[r²SCAN+rVV10] AsP5 [#8]: average on-site IFC (As) = 174 N/m, average on-site IFC (P) = 183 N/m